Q: What does HISS give for titanium-site osmium (Os_Ti) in rutile titanium dioxide (spin magnetic moments of 1 and 2 μB in charge states +3 and +2, respectively) (remark: depends on the cell's size; such values missed their lab check)?
A: The full width at half maximum of the emission band at 0 K for electron capture at charge +3 is 0.50 eV.

Q: What does LAK ΔSCF on r2SCAN geometries give for the O atom (of those within 4 Å) whose 1s level changes most at interstitial H (charge -1) in amorphous ternary oxide containing indium and gallium in a mole ratio of 1 to 5 (remark: not checked against measurements; a learned potential made the glass; without the cell's charged background, about 0.2 eV higher per unit of positive charge; some sites include a lasting rearrangement of the glass; most sites probably have a lower form)?
A: The mean O 1s binding energy of 32 sites minus that of all O atoms in the defect-free film is -0.31 eV, the minimum ΔEB(O 1s) over 32 sites, referenced to the mean for O in the defect-free film is -1.23 eV, the XPS binding-energy shift of O 1s from the oxygen average in the defect-free film (highest value among 32 sites) is 0.55 eV, the average O 1s binding energy shift of the 14 O atoms coordinated by 3 Ga, with respect to the O average in the defect-free film is -0.16 eV, the average O 1s binding energy of the 3 sites bonded to 2 In and 1 Ga minus the average for O in the defect-free film is -0.54 eV and the average O 1s binding energy of the 8 sites bonded to 1 In and 2 Ga minus the average for O in the defect-free film is -0.43 eV.

Task: estimate the PBE0-D3(BJ)/SMD//B3LYP-D4 result for the aqueous cleavage of the Si-Si bond of SiF3-SiF3 (a cluster model of silicon) by HF2⁻ (3 further explicit waters, etchant at 1 mol/L, associative path) (remark: this method missed its lab check; in ωB97M-V/SMD it lies below a neighboring minimum, so is no barrier from that side).
Answer: G_rel of the 4th TS (2 hydrogen transfers, 25 °C, zero at separated reactants) -47.5 kJ mol⁻¹

Q: What does r2SCAN ΔSCF on r2SCAN+rVV10 geometries give for a C atom (bonded to N and 3 C; C-N 1.49 Å, C-C 1.53 to 1.54 Å) of intact adsorbed W(NtBu)2(NMe2)2 on bare TiSi2 (001) substrate (C54 phase) (adsorbate coverage of 0.64 per nm²) (remark: its lab check passed, but had no case like this; the thin slab distorts; the surface is metastable, as it has a lower form; partly dissociated, with a bond stretched by over 18%; a bond of the surface opens)?
A: The EB(C 1s) (EF = 0, calibrated to one experimental line) is 285.60 eV.

Q: What does rev-vdW-DF2//r2SCAN+rVV10 give for the reaction O-In(acac)2* + H2O → O-In(OH)(acac)* + Hacac (co-reactant's ligand exchange; following O-H* + In(acac)3 → O-In(acac)2* + Hacac; the grafted In is bonded to one O and one OH of the surface) on hexagonal wurtzite ZnO(0001) surface hydroxylated with 5.6 bridge-bonded OH per nm² (lateral cell area of 1.08 nm²) (remark: r2SCAN+rVV10 missed its lab check on barriers; a lower path may exist; the polar slab has an unscreened field)?
A: The forward barrier, highest climb from a minimum to a saddle point is 0.90 eV, the transition state energy with respect to the isolated reactants is -0.14 eV, the Ea,rev (from an intermediate) is 0.89 eV and the overall reaction barrier, maximum energy rise from any state to a subsequent state, including product desorption is 1.64 eV.

Q: What does DFT (r2SCAN) give for tungsten carbide (WC) (P-6m2) (WC prototype, fully relaxed shear in the (11-22)[11-2-3] slip system)?
A: The lowest phonon frequency at 24.5% shear strain (small-supercell wavevectors, translational modes excluded, negative if imaginary) is 3.32 THz.

Q: What does r2SCAN with half a core hole give for an O atom (neighbours Ga at 1.85 Å (which has 4 O), In at 2.12 Å (5 O), In at 2.14 Å (7 O)) in amorphous In-Ga oxide (In:Ga = 3:1) (defect-free, quenched sample 5, 1 eV broadening, energy scale calibrated to ZnO's measured peak) (remark: such values missed their lab check; a learned potential made the glass)?
A: The O K-edge absorption onset at a cross section of 0.25 Mb is 531.90 eV, the E_centroid (O K-edge XAS, 528–548 eV) is 538.81 eV, the energy of the 1st of 3 peaks in the oxygen K-edge X-ray absorption spectrum is 533.8 eV, the E_peak (O K-edge XAS, 2nd of 3 peaks) is 536.2 eV and the O K-edge absorption peak energy (3rd of 3 peaks) is 540.2 eV.

Task: estimate the PBE0-D3(BJ) on r2SCAN+rVV10 geometries result for the reaction Si-N + CH3OH → Si-OCH3 + H-N of one molecule with one Si-N bond in amorphous Si2N2O network (min. found across such bonds) (remark: barely checked against measurements; a learned potential made the glass; probably about 0.2 eV too low, to judge by coupled cluster on molecules; the attacked bond doesn't fully break).
Answer: relative TS energy ΔETS (w.r.t. the gas-phase reactant and guest-free glass) 0.89 eV

Q: What does ωB97M-V/SMD//B3LYP-D4 give for the aqueous reaction S(O)2(OH)(OOH) + GeH2(SiH3)2 → H2SO4 + GeH(OH)(SiH3)2 (undissociated molecules at 1 mol/L in pure water, no explicit solvent) (remark: checked against only a few measurements)?
A: The G(products) − G(reactants) at 25 °C is -368.2 kJ mol⁻¹ and the electronic reaction energy ΔE is -374.5 kJ mol⁻¹.

Q: What does HSE06 on r2SCAN geometries give for an In atom (bonded to 5 O; to 6 O without the defect; 3.64 Å from the defect) at interstitial H (charge +1; as a hydroxyl; nearest metals Ga at 2.5 Å, In at 2.7 Å, Zn at 2.8 Å, Ga at 3.1 Å and In at 3.1 Å) in amorphous phase of In-Ga-Zn-O with 3:2:1 cation stoichiometry (remark: such values missed their lab check, which had only other elements; a learned potential made the glass; includes a lasting rearrangement of the glass)?
A: The C_Q(¹¹⁵In) is -353 MHz.

Task: estimate the LAK on r2SCAN geometries result for an O atom (bonded to 1 In and 3 Zn; 2.74 Å from the defect) at an O vacancy holding two H (charge 0; as two H on metals; the missing O was bonded to 3 In and 1 Zn; nearest metals In at 2.0 Å, In at 2.1 Å, Zn at 2.5 Å, In at 2.6 Å and Zn at 3.2 Å) in amorphous In-Ga-Zn oxide (In:Ga:Zn = 2:1:3) (remark: such values missed their lab check; a learned potential made the glass).
Answer: ¹⁷O quadrupolar coupling constant C_Q -1.03 MHz

Task: estimate the rev-vdW-DF2 result for the band of the bend of SiH bonded to two Si and Sn (the lower in wavenumber of 2 such; one mode per cell) at the reacting site after the step H* + H* → H2(g) (at neighbouring atoms of two dimers in one row (Si-H and Sn-H)) on H-covered Si(001)-2×1 (2.4 nm² cell) (remark: not checked against measurements; the product may have lower forms).
Answer: IIR per cell (E ⊥ surface) 0.1 km/mol

Q: What does rev-vdW-DF2 give for gaseous InC9H23N2O in the saturated vapor over solid In2(C7H17N2O)2(Me)4 (C7H17N2O has SMILES CN(C)CC([O-])CN(C)C) (ordered model of a disordered molecular crystal, space group P-1, Z = 1 (primitive cell)) (remark: this method missed its lab check on differences between like compounds; melting and decomposition are ignored; this method overstates metal-organics' vapor pressures, on average over tenfold; a very soft mode may overstate the entropy and pressure; this functional's sublimation energies depend on the pseudopotentials)?
A: The equilibrium mole fraction at the temperature corresponding to a vapor pressure of 1 mmHg is 0.22.

Q: What does HISS give for (V_O + H) near the interface of GaN(0001) with overlying Al2O3 (interface 1 between GaN (Ga face, (0001)) and amorphous Al2O3, 1.1 Å into the Al2O3) (remark: one site in one model; includes a wider rearrangement of the stack; a lower structure may be missing; the passivant doesn't stay bonded at the defect; not checked against measurements)?
A: The binding energy of H relative to a free H atom (positive if bound), charge state +2 before and after binding is 1.30 eV and the Eb vs. free H atom (EF = EV of GaN, positive when bound) is 4.09 eV.

Task: estimate the rev-vdW-DF2 result for the band of the Si-O stretch of OH bonded to Si (2 modes per cell) at the reacting site before the step O-Ru(EtCp)* + N2H4 → O-Ru(NHNH2)* + EtCpH (earlier: Ru(EtCp)(dmpd) binds at O-H and loses dmpd as Hdmpd; dmpd = 2,4-dimethylpentadienyl) on hydroxylated α-cristobalite SiO2(101) (single silanols, 4.9 OH/nm²) (A_cell = 1.6 nm²).
Answer: mean length of the bonds involved in the stretch 1.643 Å

Q: What does DFT (r2SCAN) give for an O atom (bonded to 3 In and 1 Zn; 3.24 Å from the defect) at an O vacancy (charge 0; the missing O was bonded to 2 In and 2 Zn; nearest metals In at 1.2 Å, Zn at 2.0 Å, In at 2.5 Å, Zn at 2.7 Å and Zn at 3.6 Å) in amorphous In-Zn oxide (In:Zn = 1:5) (remark: not checked against measurements; a learned potential made the glass; with the core hole its sign may differ)?
A: The ΔEB(O 1s, initial state) with respect to the pristine-film O average is 0.46 eV and the O 1s BE shift (initial state only, same atom, defective minus pristine) is 0.14 eV.